purple gold (AuAl2) | RPBE | ΔEf -0.42 eV atom⁻¹; vs measured: formation enthalpy -30.2 kcal/mol (298 K)
ordered AgLiTa1.5Nb0.5O6 (space group R3, rhombohedral) | PBE (remark: doubtful: it includes the strain energy of another functional's geometry) | ΔEf -2.27 eV atom⁻¹
monoclinic lanthanum tantalate (space group P21/c, monoclinic) | PBE | ΔEf -3.27 eV atom⁻¹
Al3La2O9Y (space group P-3m1, trigonal) | SevenNet-l3i5 (machine-learned potential) | ΔEf -3.27 eV atom⁻¹
LaLu2O6Y (space group P4/mmm, tetragonal) | MACE-MPA-0 (machine-learned potential) | ΔEf -3.23 eV atom⁻¹
Pt2Co2GeSi3 (space group Pm) | revPBE | ΔEf -0.46 eV atom⁻¹
LiNbO3 (space group Pnma) | r2SCAN (remark: doubtful: it includes the strain energy of another functional's geometry) | ΔEf -2.67 eV atom⁻¹; vs measured: LiNbO3 (hexagonal, R3c): formation enthalpy -1365.2 kJ/mol (298 K)
VW2GeSi5 (space group I4mm) | PBE | ΔEf -0.31 eV atom⁻¹
S3SeSnTa (space group P3m1, trigonal) | MACE-MPA-0 (machine-learned potential) (remark: doubtful: it includes the strain energy of another functional's geometry) | ΔEf -0.48 eV atom⁻¹
Cu3Ni3Sn2 (space group Pm, monoclinic) | MACE-MPA-0 (machine-learned potential) | ΔEf -0.10 eV atom⁻¹
CoFeMnNi5 (space group Pmm2, orthorhombic) | r2SCAN (remark: doubtful: it includes the strain energy of another functional's geometry) | ΔEf -0.15 eV atom⁻¹
AgLa (space group Pm-3m, cubic) | vdW-DF-C09 | ΔEf -0.16 eV atom⁻¹
Cs4PdNiAs4 (space group C2/m) | LAK (remark: doubtful: it includes the strain energy of another functional's geometry) | ΔEf -0.57 eV atom⁻¹
VTiSi2 (space group P21/m) | SCAN (remark: doubtful: it includes the strain energy of another functional's geometry) | ΔEf -0.56 eV atom⁻¹
CN4Nb3Ta2 (space group I4/mmm, tetragonal) | PBEsol | ΔEf -1.03 eV atom⁻¹
Bi3Sn5 (space group R3m, rhombohedral) | PBE+D3 (remark: doubtful: it includes the strain energy of another functional's geometry) | ΔEf 0.05 eV atom⁻¹